At the r2SCAN meta-GGA level, C14 MgCo2 (P63/mmc) shows a λ at the reflectance dip of 580 nm and a reflectance at the dip minimum of 60 %. At the r2SCAN meta-GGA level, La3MgZn8 (No. 160) shows a density of states at the Fermi energy of 0.42 per eV per atom.